DFT results

According to rev-vdW-DF2, H2O adsorbed on the (211) face of iridium after preadsorption of 1.6 C5H4CH3 groups per nm² (surface cell area 1.82 nm²) (remark: this method missed its lab check on clean surfaces; the clean surface's cell may differ in width) has a ΔE_ads relative to the clean surface (positive = weaker adsorption) of 0.08 eV.
At the rev-vdW-DF2 level, CH3CHOH adsorbed on CO-precovered Mo(110) with 10.7 CO per nm² (surface cell area 1.12 nm²) (remark: this method missed its lab check on clean surfaces; includes a transfer of charge that depends on the cell, and is probably overstated; it binds differently on the clean surface) shows a ΔE_ads relative to the clean surface (positive = weaker adsorption) of 0.75 eV.
According to optB88-vdW//rev-vdW-DF2, SiHCl3 adsorption on CoSi(100) terminated by both Co and Si, bearing 1.9 preadsorbed ethylcyclopentadienyl ligands per nm² (surface cell area 1.56 nm²) (remark: the same calculation in rev-vdW-DF2 missed its lab check on clean surfaces; it may split as it lands; a pose with a barely broken bond is lower; an adsorbed state may be short-lived; the clean surface's cell may differ in width; it binds differently on the clean surface) has a ΔE_ads relative to the clean surface (positive = weaker adsorption) of 0.45 eV.
At the r2SCAN+rVV10//rev-vdW-DF2 level, HCHO adsorbed on the (0001) face of ruthenium after preadsorption of 1.9 C5H4CH3 groups per nm² (surface cell area 1.59 nm²) (remark: the same calculation in rev-vdW-DF2 missed its lab check on clean surfaces; the clean surface's cell may differ in width) shows a ΔE_ads relative to the clean surface (positive = weaker adsorption) of -0.10 eV.
At the r2SCAN+rVV10//rev-vdW-DF2 level, SiH3SiH2SiH2 adsorbed on Si-terminated CoSi2(111) precovered with 2.7 Me-amd per nm² (1.49 nm² cell, Me-amd: N,N'-dimethylacetamidinate) (remark: the same calculation in rev-vdW-DF2 missed its lab check on clean surfaces; a pose with a barely broken bond is lower; an adsorbed state may be short-lived; the layer has a lower arrangement that the search missed; the clean surface was searched harder than the layer; the clean surface's cell may differ in width) shows a ΔE_ads relative to the clean surface (positive = weaker adsorption) of 0.34 eV.
At the rev-vdW-DF2 level, MoOCl4 at Si-terminated MoSi2(112) (tetragonal polymorph) precovered by 3.2 N(CH3)2 per nm² (surface cell area 1.24 nm²) (remark: this method missed its lab check on clean surfaces; the surface itself rearranges; it may split as it lands) shows a ΔE_ads relative to the clean surface (positive = weaker adsorption) of 0.32 eV.
At the RPBE//rev-vdW-DF2 level, CHOH on Rh(111) precovered with C5HF6O2 (hfac) at 1.3 per nm² (1.57 nm² cell, hfac: hexafluoroacetylacetonate) (remark: the same calculation in rev-vdW-DF2 missed its lab check on clean surfaces; the clean surface's cell may differ in width) shows a ΔE_ads relative to the clean surface (positive = weaker adsorption) of 0.03 eV.